Calculated properties

crystal, system, method, remark, result
"short-circuited metal-insulator-metal stack (metal: Pt(111), insulator: wurtzite Al0.67Sc0.33N(0001))", "N = 8 cation planes, ordered alloy, minority cation in zigzag chains, fcc Pt strained to the film, abrupt monodomain model, Mo monolayer substituted for the interfacial electrode plane at the top, polarization directed toward the bottom interface", r2SCAN+rVV10, not checked against measurements; an electrode reconstructed, "normal component of the zero-field polarization for the geometry of the film's central layers, measured from the centrosymmetric layered hexagonal structure 114.0 μC/cm2; electric displacement field at the center of the film 118.2 μC/cm2; out-of-plane strain at the film centre with respect to bulk constrained to the same in-plane lattice 1.0 %"
shorted FeCAP made of (001)-oriented Pca21 Hf0.5Zr0.5O2 and Pd(110) electrodes, "t_FE = 8 cation layers, ordered alloy, Pd (FCC) strained to match the FE, single domain, abrupt metal/FE interfaces, P = 0 for cubic fluorite", r2SCAN+rVV10, not checked against measurements; an electrode reconstructed, "polarisation perpendicular to the film for its central atomic structure at E = 0, relative to Fm-3m fluorite 59.3 μC/cm2; electric displacement field at the center of the film 60.6 μC/cm2; out-of-plane strain at the film centre with respect to bulk constrained to the same in-plane lattice -0.3 %"
a shorted capacitor of wurtzite Al0.86B0.14N (0001) between Ta-ended TaN(111) electrodes, "8 cation planes thick, ordered alloy with zigzag chains of the rarer cation, rock-salt TaN strained to fit the film, single domain", r2SCAN+rVV10, not checked against measurements; an interface reacted, "normal component of the zero-field polarization for the geometry of the film's central layers, measured from the centrosymmetric layered hexagonal structure 139.0 μC/cm2; electric displacement field at the center of the film 139.2 μC/cm2; out-of-plane strain at the film centre with respect to bulk constrained to the same in-plane lattice 0.1 %"